Computed values

1. (110) MgF$_{2}$, ligand transfer F* + SOCl2 → Cl* + SOFCl, which hands Cl to a top Mg atom (originally bonded to 5 F), 1.58 nm² surface cell: r²SCAN+rVV10 Bader charge on the reacting Mg atom in the transition state 1.79 e, Bader charge on the reacting F atom in the transition state -0.74 e, Bader charge on the reacting S atom in the transition state 1.99 e, Bader charge on the reacting Cl atom in the transition state -0.77 e